Simulation summary

HSE06@PBE run on monoclinic HfO2(010) [P21/c], 10.3 Å film finished: E_vac − E_CBM = 1.54 eV; vs lab value: HfO2 (phase not stated): electron affinity = 2.5 eV
GGA-PBEsol run on marcasite-type FeSe2(010) [Pnnm], 17.4 Å film (remark: doubtful) finished: E_vac − E_CBM = 4.83 eV
HSE06@PBE run on orthorhombic TlTaS3(010) [Pnma], 3.5 Å film finished: E_vac − E_CBM = 4.55 eV
r²SCAN run on triclinic In2GaSe3 [P1], nanosheet, 2 layers finished: E_vac − E_CBM = 4.20 eV
PBE+D3(BJ) run on trigonal ZrSSe [P3m1], nanosheet, 4 layers (remark: doubtful) finished: E_vac − E_CBM = 5.32 eV
r²SCAN run on beta-HgS(110), 16.6 Å film finished: E_vac − E_CBM = 5.22 eV
HSE run on orthorhombic HfTe5 [Cmcm], nanosheet, 2 layers (remark: doubtful: the step to a band edge, which was taken from another method's bands, may not hold here) finished: E_vac − E_CBM = 4.27 eV
GGA-PBEsol run on trigonal Sn2PbSeTe2(11-20) [P3m1], 4.4 Å film finished: E_vac − E_CBM = 3.66 eV
GGA-PBEsol run on orthorhombic ordered Mg0.25Zn0.75S(100) [Pmn21], 9.6 Å film finished: E_vac − E_CBM = 3.39 eV
HSE06@PBE run on rutile GeO2 [P42/mnm], (100) surface, 13.3 Å film finished: E_vac − E_CBM = 6.13 eV
r²SCAN run on rhombohedral MoS2, nanosheet, 4 layers (remark: doubtful) finished: E_vac − E_CBM = 4.49 eV; vs lab value: MoS2 (P63/mmc): electron affinity = 4 eV
GGA-PBE run on monoclinic ordered Si0.5Ge0.5O2(100) [P21], 4.3 Å film finished: E_vac − E_CBM = 3.40 eV
DFT-LDA run on Ga6Te3SeS2, nanosheet (remark: doubtful) finished: E_vac − E_CBM = 4.00 eV
r²SCAN run on Hf2S3Se, neutral Hf vacancy (next to 5 S and 1 Se) in a sheet, 36-atom cell (remark: doubtful) finished: E_vac − E_CBM = 4.94 eV
GGA-PBE run on cuprite Cu2O(111), 7.5 Å film finished: E_vac − E_CBM = 4.33 eV; vs lab value: Cu2O (cuprite, Pn-3m): electron affinity = 3.1 eV (300 K, approximate value)
rSCAN run on GaP, (10-10) film, about 10 Å thick finished: E_vac − E_CBM = 3.88 eV
GGA-PBE run on orthorhombic La2OS2(010) [Pnma], 8.2 Å film finished: E_vac − E_CBM = 2.15 eV
r²SCAN run on tetragonal KLaTiO4(100) [P4/nmm], 9.5 Å film finished: E_vac − E_CBM = 1.76 eV
GGA-PBE run on CdZn4S4Se [R3m], (11-20) surface, 3.9 Å film finished: E_vac − E_CBM = 3.49 eV
DFT-LDA run on trigonal Hg3Zn2CdS3Se3(10-10) [P31m], 12.4 Å film finished: E_vac − E_CBM = 4.58 eV
rev-vdW-DF2 run on MnPtS4 [P2/m], sheet, 1 layer finished: E_vac − E_CBM = 5.78 eV
GGA-PBE run on Rb2O [R-3m], (10-11) surface, 14.6 Å film finished: E_vac − E_CBM = 1.47 eV
r2SCAN+D3(BJ) run on monoclinic Hf3SnSe2S6 [C2/m], nanosheet, 2 layers finished: E_vac − E_CBM = 6.30 eV
HSE06@PBE run on YTaO4 [P21], (100) surface, 5.1 Å film finished: E_vac − E_CBM = 3.20 eV